Calculated properties

## Na4OIBr [I4mm]
DFT (r2SCAN) results
average Bader volume per Na atom: 9.7 Å3
average Bader volume per O atom: 21.6 Å3
average Bader volume per I atom: 54.1 Å3
average Bader volume per Br atom: 46.6 Å3

## Bi2AuF12 [P-1]
r²SCAN+rVV10 results
largest sphere-integrated spin magnetisation: 0.57 μ_B

## Sr5Sb4 [Cmce]
r²SCAN+rVV10 shifted to the HSE06 gap results
calculated onset–gap separation (E_onset − E_gap): 0.43 eV
direct-transition absorption onset at α = 10 × 10⁴ cm⁻¹: 2.31 eV
direct absorption coefficient at 589 nm: 5.4 per μm
limiting efficiency of a 0.5-micrometre-thick solar cell based on the direct absorption spectrum: 12.8 %

## Hf3Ni2CuZn3 [P-62m]
DFT (r2SCAN) results
V_zz(Zn): -2.90 ×10²¹ V/m²
Zn-site field-gradient asymmetry parameter: 0.59
magnitude of e²qQ/h at the Zn site: 8.54 MHz
highest ν_NQR(Zn): 2.42 MHz

## Ti3VSe6 [R-3]
DFT (r2SCAN) results
elastic stiffness C15: 4.3 GPa

## LaYSc2 [Fm-3m]
DFT (r2SCAN) results
CIELAB lightness L*: 73
a*: 6
b* (CIELAB color): -3
C*: 6

## Na2SnGeO4 [Pmn2_1]
DFT (r2SCAN) results
electron DOS effective mass: 1.2 m₀
conduction band effective density of states N_c at 300 K: 3.2e+19 cm^-3
CB1–CB2 separation: 0.00 eV
hole effective mass m_h*: 0.98 m₀
valence-band density-of-states effective mass: 5.2 m₀
VB effective density of states at 300 K: 3e+20 cm^-3

## Rb2AuO2 [I4/mmm]
r²SCAN+rVV10 results
atomic volume: 23.1 Å³/atom

## ScFe4Ga8 [I4/mmm]
DFT (r2SCAN) results
Sc 3d PDOS at E_F (states/eV/Sc atom): 0.72
Fe 3d PDOS at E_F (states/eV/Fe atom): 0.88
Ga 4s PDOS at E_F (states/eV/Ga atom): 0.035
Ga 4p PDOS at E_F (states/eV/Ga atom): 0.16

## Cr2IrAl2B2 [Cmmm]
DFT (r2SCAN) results
number of 2p electrons per boron atom in filled states: 2.5
E_F-referenced center of mass of the occupied B 2p partial DOS: -5.46 eV

## Sr3Zn4Ga2 [C2/m]
DFT (r2SCAN) results
λ at the reflectance dip: 430 nm
dip reflectivity R_dip: 25 %

## Ru3GaGe2 [P4/mmm]
DFT (r2SCAN) results
atomic volume: 13.5 Å³/atom

## Ca2AgGe [P4/mmm]
DFT (r2SCAN) results
real permittivity ε′ at 633 nm: -4.5
ε″(633 nm): 12

## YbAl2Ge2 [P-3m1]
DFT (r2SCAN) results
unscreened intraband plasma energy: 2.71 eV
lowest bare plasma energy over all polarisations: 1.84 eV
lowest bulk plasmon energy: 15.24 eV
solar absorptance at zero transmittance: 58 %
T_vis of a 10 nm film: 30 %
hyperbolic bandwidth: 0.00 eV

## La4SiTe3 [I4/mmm]
r²SCAN+rVV10 results
V_zz(Si): -1.81 ×10²¹ V/m²
Si-site field-gradient asymmetry parameter: 0.00

## ordered K0.75Na0.25Si [P2_1/c]
DFT (r2SCAN) results
incompressibility: 18 GPa

## NbPdAuZn [P4mm]
DFT (r2SCAN) results
electronic density of states N(E_F) with SO coupling: 0.48 per eV per atom

## AgNpO4 [P2_1/c]
r²SCAN shifted to the HSE06 gap + SOC results
n(0): 2.55
optical dielectric constant: 6.51
RI at 589 nm: 2.92
long-wavelength Δn: 0.556
birefringence Δn at 589 nm: 1.062
direct-transition absorption onset at α = 1 × 10⁴ cm⁻¹: 1.91 eV

## Y4C2O [Imma]
DFT (r2SCAN) results
interband imaginary permittivity ε″ at 0.5 eV: 9.5
interband imaginary permittivity ε″ at 0.75 eV: 8.3
interband imaginary permittivity ε″ at 1 eV: 9.6
interband imaginary permittivity ε″ at 1.25 eV: 11
interband imaginary permittivity ε″ at 1.5 eV: 9.9
interband imaginary permittivity ε″ at 2 eV: 8.1

## Sr2CaOsO6 [P21/c]
hybrid DFT (HSE06) results
calculated band gap: 1.35 eV

## C3H6MnN4O4 [Pca21]
r²SCAN+rVV10 results
number of 3d electrons per manganese atom in filled states: 5.2
occupied Mn 3d band centre relative to the VBM: -1.61 eV
number of 2p electrons per carbon atom in filled states: 2.2
occupied C 2p band centre relative to the VBM: -6.60 eV
number of 2p electrons per oxygen atom in filled states: 4.9
occupied O 2p band centre relative to the VBM: -5.30 eV

## Fe6CoSi [P4/mmm]
DFT (r2SCAN) results
V_zz(Co): -0.46 ×10²¹ V/m²
Co-site field-gradient asymmetry parameter: 0.00
magnitude of e²qQ/h at the Co site: 4.64 MHz
highest ν_NQR(Co): 0.994 MHz
V_zz(Si): 0.13 ×10²¹ V/m²
Si-site field-gradient asymmetry parameter: 0.00

## Mn2Co2Pd2GaAl [P-4m2]
DFT (r2SCAN) results
logarithmic derivative of the magnetic moment with respect to volume: 0.49
bulk modulus of elasticity: 157 GPa

## Na2TlBiBr6 [R3]
r²SCAN+rVV10 results
E_form: -1.22 eV atom⁻¹